First-principles data

1. tetragonal NaAuRe2O8 (I-4, No. 82), cell parameters taken from CuAuRe2O8: revPBE calculated direct gap Eg,dir 1.187 eV